r2SCAN with semicore states gives an O atom (bonded to 4 Zn at 1.95 to 2.07 Å) in a-InZnO (In:Zn = 1:5) (undefected host, quenched structure no. 5) (remark: such values missed their lab check; a learned potential made the glass) a quadrupole coupling C_Q of ¹⁷O of 0.94 MHz.
r²SCAN predicts that an O atom (bonded to 1 Ga and 3 Zn; 3.03 Å from the defect) at an O vacancy holding two H (charge +2; as one H on metal and a hydroxyl; the missing O was bonded to 2 Ga and 1 Zn; nearest metals Ga at 1.9 Å, Ga at 1.9 Å, Ga at 3.5 Å, Zn at 3.8 Å and Ga at 3.8 Å) in a-GaZnO (Ga:Zn = 1:1) (remark: such values missed their lab check; a learned potential made the glass; includes a lasting rearrangement of the glass) has a quadrupole coupling C_Q of ¹⁷O of 2.56 MHz and a field-gradient asymmetry η of 0.73.
r²SCAN predicts that an O atom (bonded to 4 In; 2.99 Å from the defect) at interstitial H (charge -1; as H on metal; nearest metals In at 1.9 Å, In at 2.0 Å, In at 2.9 Å, Zn at 3.1 Å and Zn at 3.4 Å) in a-InZnO (In:Zn = 5:1) (remark: such values missed their lab check; a learned potential made the glass; usually not the lowest form at this charge) has a quadrupole coupling C_Q of ¹⁷O of -2.20 MHz and a field-gradient asymmetry η of 0.64.
LAK on r2SCAN geometries predicts that an O atom (bonded to 2 In and 1 Ga at 1.83 to 2.11 Å) in amorphous indium gallium zinc oxide with an atomic ratio of In:Ga:Zn = 1:4:1 (undefected host, quenched structure no. 6) (remark: such values missed their lab check; a learned potential made the glass) has a quadrupole coupling C_Q of ¹⁷O of 4.30 MHz.
HSE06 on r2SCAN geometries predicts that an O atom (bonded to 2 Ga and 1 Zn; 2.64 Å from the defect) at an O vacancy with one H 3.7 Å away (charge -1; as H on metal; the missing O was bonded to 1 Ga and 3 Zn; the metals nearest to the vacant site are Ga at 1.3 Å, Ga at 1.7 Å, Zn at 2.3 Å, Zn at 3.3 Å and Zn at 3.4 Å) in amorphous indium gallium zinc oxide with an atomic ratio of In:Ga:Zn = 1:3:6 (remark: such values missed their lab check; a learned potential made the glass; metals trap two of the electrons, and in HSE06 such forms are almost never as stable as charge +1) has a quadrupole coupling C_Q of ¹⁷O of 5.98 MHz.
HSE06 on r2SCAN geometries gives an O atom (bonded to 3 Ga; 2.78 Å from the defect) at an O vacancy with one H 2.2 Å away (charge -1; as H on metal; the missing O was bonded to 2 Ga and 1 Zn; the metals nearest to the vacant site are Ga at 1.6 Å, Ga at 1.7 Å, Zn at 2.4 Å, Ga at 3.0 Å and Ga at 3.1 Å) in a-GaZnO (Ga:Zn = 5:1) (remark: such values missed their lab check; a learned potential made the glass; metals trap two of the electrons) a quadrupole coupling C_Q of ¹⁷O of 6.28 MHz.
HSE06 on r2SCAN geometries predicts that an O atom (bonded to 2 In and 1 Ga; 3.07 Å from the defect) at interstitial H (charge -1; as a hydroxyl; nearest metals Ga at 2.6 Å, Ga at 2.7 Å, In at 2.9 Å, Ga at 3.0 Å and Ga at 3.4 Å) in amorphous InGaZnO₄ (remark: such values missed their lab check; a learned potential made the glass; metals trap two of the electrons, and in HSE06 such forms are almost never as stable as charge +1; includes a lasting rearrangement of the glass) has a quadrupole coupling C_Q of ¹⁷O of 5.39 MHz.
HSE06 on r2SCAN geometries predicts that an O atom (bonded to 2 In, 1 Ga and 1 Zn; 3.12 Å from the defect) at interstitial H (charge +1; as a hydroxyl; nearest metals In at 2.5 Å, In at 2.5 Å, In at 2.6 Å, In at 3.1 Å and Ga at 3.3 Å) in amorphous In-Ga-Zn oxide (In:Ga:Zn = 3:2:1) (remark: such values missed their lab check; a learned potential made the glass) has a quadrupole coupling C_Q of ¹⁷O of 2.16 MHz.
r2SCAN with semicore states predicts that an O atom (bonded to 1 In and 3 Zn at 1.97 to 2.14 Å) in amorphous In-Ga-Zn oxide (In:Ga:Zn = 2:1:3) (defect-free, quenched sample 6) (remark: such values missed their lab check; a learned potential made the glass) has a quadrupole coupling C_Q of ¹⁷O of 2.82 MHz.
r2SCAN with semicore states predicts that an O atom (bonded to 3 In and 1 Ga at 1.92 to 2.34 Å) in amorphous indium gallium zinc oxide with an atomic ratio of In:Ga:Zn = 4:1:1 (undefected host, quenched structure no. 6) (remark: such values missed their lab check; a learned potential made the glass; the sign means little, as η is near 1) has a quadrupole coupling C_Q of ¹⁷O of 1.81 MHz.
HSE06 on r2SCAN geometries gives an O atom (bonded to 2 Ga and 1 Zn; 3.91 Å from the defect) at interstitial H (charge -1; as H on metal; nearest metals Ga at 1.6 Å, Zn at 1.8 Å, Ga at 3.1 Å, In at 3.2 Å and Ga at 3.3 Å) in amorphous indium gallium zinc oxide with an atomic ratio of In:Ga:Zn = 1:3:2 (remark: such values missed their lab check; a learned potential made the glass; usually not the lowest form at this charge) a quadrupole coupling C_Q of ¹⁷O of 6.14 MHz.
r²SCAN gives an O atom (bonded to 2 In and 1 Zn; 3.02 Å from the defect) at an O vacancy holding one H (charge +1; as H on metal; the missing O was bonded to 3 In and 1 Zn; nearest metals In at 2.1 Å, In at 2.2 Å, In at 2.5 Å, Zn at 2.7 Å and In at 3.6 Å) in a-InZnO (In:Zn = 2:1) (remark: such values missed their lab check; a learned potential made the glass; includes a lasting rearrangement of the glass) a quadrupole coupling C_Q of ¹⁷O of 4.85 MHz and a field-gradient asymmetry η of 0.46.